Computed values

## Ti4Li4Na2Te9 (space group P3m1, trigonal), start: r²SCAN
G0W0 from r2SCAN results
Fermi-level renormalisation factor Z from single-shot GW on r²SCAN: 0.56
G0W0 band narrowing at the Fermi level (r2SCAN starting point): -20 %
G0W0 occupied bandwidth (r2SCAN starting point): 5.86 eV

## NiVB (space group Pnma, orthorhombic), start: r²SCAN
G0W0 from r2SCAN results
Fermi-level renormalisation factor Z from single-shot GW on r²SCAN: 0.65
G0W0 band narrowing at the Fermi level (r2SCAN starting point): 6 %
G0W0 occupied bandwidth (r2SCAN starting point): 7.03 eV